{"compound": "Zr2ON2", "space_group": "P1", "method": "r2SCAN meta-GGA", "minimum zirconium–nitrogen bond distance d_min [Å]": 2.08, "minimum zirconium–oxygen bond distance d_min [Å]": 2.13}
{"compound": "Ba3InO", "space_group": "Pm-3m, no. 221", "method": "r2SCAN+rVV10", "CIE 1976 lightness": 67, "a* (CIELAB colour)": 1, "b* value": 2, "colour coordinate C* (CIELAB)": 2}
{"compound": "Sr2MnCl6", "space_group": "P21/c", "method": "r2SCAN+U+rVV10", "average Bader volume of Sr [Å³]": 18.3, "average Bader volume of Mn [Å³]": 10.9, "average Bader volume of Cl [Å³]": 29.7}
{"compound": "EuSbO4", "space_group": "P21/c", "method": "r2SCAN meta-GGA", "electron occupation of the 5p subshell per antimony atom": 1.1, "band center ε_5p − E_VBM of occupied Sb states [eV]": -5.04, "electron occupation of the 2p subshell per oxygen atom": 5.0, "band center ε_2p − E_VBM of occupied O states [eV]": -2.63}
{"compound": "Bi2Cu5B4O14", "space_group": "P-1", "method": "r2SCAN meta-GGA", "Curie temperature TC [K]": 36, "TMF [K]": 74, "Curie-Weiss temperature θCW [K]": 7.6, "bandwidth of the spin-wave dispersion [meV]": 79, "spin wave stiffness D [meV Å²]": 228, "exchange stiffness constant Aex [pJ/m]": 0.31}
{"compound": "La2ScAl3", "space_group": "R-3m", "method": "r2SCAN meta-GGA", "electron occupation of the 3p subshell per aluminum atom": 2.2, "centroid of the occupied Al 3p PDOS (EF = 0) [eV]": -2.08}
{"compound": "BaCr(PO4)2", "space_group": "P-3, no. 147", "method": "r2SCAN+U", "mean atomic spin moment of chromium including its induced spin density [Bohr magnetons]": 2}
{"compound": "ScTa2S6", "space_group": "C2/m, no. 12", "method": "r2SCAN+rVV10", "scandium 3d density of states at the Fermi energy per eV per scandium atom": 0.31, "tantalum 5d density of states at the Fermi energy per eV per tantalum atom": 0.96, "sulfur 3p density of states at the Fermi energy per eV per sulfur atom": 0.13}
{"compound": "ordered ZnTe0.5S0.5", "space_group": "P-4m2, no. 115", "method": "r2SCAN shifted to the HSE06 gap", "long-wavelength refractive index": 2.54, "ion-clamped dielectric constant": 6.44, "real part of the complex refractive index at 589 nm": 2.76, "birefringence Δn at long wavelengths": 0.019, "birefringence (λ = 589 nm)": 0.050, "direct optical absorption onset E_onset at 1 μm⁻¹ [eV]": 2.02}
{"compound": "La2TiRh4P3", "space_group": "P-4m2, no. 115", "method": "r2SCAN meta-GGA", "minimum rhodium–phosphorus bond distance d_min [Å]": 2.41, "minimum titanium–rhodium bond distance d_min [Å]": 2.48, "minimum lanthanum–phosphorus bond distance d_min [Å]": 3.10}
{"compound": "SiO2", "space_group": "C2/m, no. 12", "experiment": "SiO2 (amorphous): electron mass 0.5 m_e (film, tunnelling effective mass, thermally grown thin oxide, Fowler-Nordheim tunnelling)", "method": "r2SCAN meta-GGA", "electron effective mass along [010] [m_e]": 0.59, "electron effective mass perpendicular to the bc plane [m_e]": 0.64, "electron effective mass along c [m_e]": 0.78}
{"compound": "NiAsO4", "space_group": "I41md", "method": "r2SCAN+U", "me* [m_e]": 2.60}